Simulation summary

Formula & Symmetry & Case & Functional & Work function [eV] \\
\hline
trigonal CV$_{2}$(11$\bar{2}$0) surface & P$\bar{3}$m1 & 4.3 Å slab & DFT (PBEsol) & 3.92 \\